DFT results

| formula | case | method | remark | isotropic component of the ¹⁷⁷Hf hyperfine tensor [MHz] | axial part (A∥ − A_iso)/2 of the ¹⁷⁷Hf hyperfine tensor [MHz] |
|---|---|---|---|---|---|
| monoclinic hafnium oxide | S on the O site paired with S on the O site, charge -1, spin 1/2, on the O site with 3 Hf at a mean 2.08 Å and the O site with 3 Hf at a mean 2.08 Å, about C1 symmetry, nucleus: Hf with 7 O at 2.07 to 2.29 Å, 3.09 Å from the atom with the most spin | r²SCAN on HSE06 geometries | hardly checked against measurements for such a metal; the orbital term is left out, and may be large; the isotropic part lacks core polarization | -19.0 | 4.98 |